Within r²SCAN+rVV10 shifted to the HSE06 gap, rhombohedral AlGeTe (R-3m) is found to have a long-wavelength limit of the optical refractive index n_∞ of 3.01, an ε_inf of 9.04, an index of refraction at 589 nm of 3.35, a static electronic birefringence of 0.217, an optical birefringence at 589 nm of 0.233 and an E_onset (direct absorption, α = 1/μm) of 1.77 eV.
Within DFT-r2SCAN, SrPd4P6 (C2/c) is found to have an E_f of -0.67 eV atom⁻¹.
Within DFT-r2SCAN, monoclinic Pt3RhNb4 (C2/m) is found to have a bandwidth of hyperbolic dispersion of 0.00 eV and a ⟨ε_2^inter⟩ (800–2500 nm) of 25.
tetragonal Pt3MgSr2Si4 (P-4m2) was studied in DFT-r2SCAN, where its E_f equals -0.84 eV atom⁻¹.